Calculated properties

- Ca₃GeO (100) (Pnma, #62): DFT-r2SCAN (remark: on (100), C next to Ca, H to Ca and Ge) r²SCAN barrier height ΔE‡ for dissociating adsorbed CH₄ 0.89 eV, dissociative adsorption barrier of gas-phase CH₄ (r2SCAN) 0.76 eV, DFT-r2SCAN energy of side-by-side CH₄ dissociation products 0.06 eV, transition-state energy ETS for dissociative adsorption of CH₄ (r²SCAN) 0.76 eV
- Mg₄CrRhV₆O₁₆ (101̄1) (R3̄m, #166): DFT-r2SCAN (remark: on (10−11), next to Rh) r²SCAN barrier height ΔE‡ for dissociating adsorbed CH₄ 0.23 eV, DFT-r2SCAN energy of side-by-side CH₄ dissociation products -0.74 eV
- Cr₃Nb₉S₁₆ (001) (C2/m, #12): DFT-r2SCAN (remark: on (001), next to Cr) r²SCAN barrier height ΔE‡ for dissociating adsorbed CH₄ 1.62 eV, dissociative adsorption barrier of gas-phase CH₄ (r2SCAN) 1.26 eV, DFT-r2SCAN energy of side-by-side CH₄ dissociation products 0.69 eV, transition-state energy ETS for dissociative adsorption of CH₄ (r²SCAN) 1.26 eV
- Lu20Pa3HfZrAl15C32 (Cm), (001) surface: DFT-r2SCAN (remark: on the ZrAl7 side of (001), C next to Zr, H to C and Zr) r²SCAN barrier height ΔE‡ for dissociating adsorbed CH₄ 1.02 eV, dissociative adsorption barrier of gas-phase CH₄ (r2SCAN) 0.66 eV, transition-state energy ETS for dissociative adsorption of CH₄ (r²SCAN) 0.66 eV